First-principles data

the reaction HCOOH* → CHOH* + O* on Mo(321) precovered with 9.0 CO per nm², 1.11 nm² cell by optB88-vdW//rev-vdW-DF2 (remark: the same calculation in rev-vdW-DF2 missed its lab check on clean surfaces' barriers; the layer has a lower arrangement that the search missed; the barrier may be too high, as the path starts above the reactants' lowest state; the layer rearranges into a higher form than its reference, and a lower one may exist; the search may have missed a lower arrangement of the layer; any barrier to entering the layer is left out) → energy of the transition state relative to the gas-phase reactant -0.89 eV
RhF<sub>6</sub>* dissociation to RhF<sub>5</sub>* + F* on CO/Rh(111) with 7.9 CO species/nm², simulation cell of 1.01 nm² in the surface plane by RPBE//rev-vdW-DF2 (remark: any barrier to entering the layer is left out) → energy of the transition state relative to the gas-phase reactant -0.70 eV
surface reaction HCOOH(ads) → COOH(ads) + H(ads) on Ir(111) precovered with 1.9 ethylcyclopentadienyl groups per nm², simulation cell of 1.61 nm² in the surface plane by RPBE//rev-vdW-DF2 (remark: any barrier to entering the layer is left out) → energy of the transition state relative to the gas-phase reactant 0.98 eV
conversion of adsorbed N<sub>2</sub>O to adsorbed NO plus adsorbed nitrogen on Ru(0001) covered beforehand by 0.6 p-cymene per nm², 1.59 nm² cell, cymene: p-cymene by r2SCAN+rVV10//rev-vdW-DF2 (remark: the same calculation in rev-vdW-DF2 missed its lab check on clean surfaces' barriers; any barrier to entering the layer is left out) → energy of the transition state relative to the gas-phase reactant -1.42 eV
Al(CH<sub>3</sub>CH(CH<sub>2</sub>)CH<sub>3</sub>)2(Cp)* → Al(CH<sub>3</sub>CH(CH<sub>2</sub>)CH<sub>3</sub>)(Cp)* + CH<sub>3</sub>CH(CH<sub>2</sub>)CH<sub>3</sub>* on the Al/Ru-terminated RuAl(110) surface by rev-vdW-DF2 (remark: this method missed its lab check; the barrier may be too low, as DFT didn't follow the whole path) → energy of the transition state relative to the gas-phase reactant -2.83 eV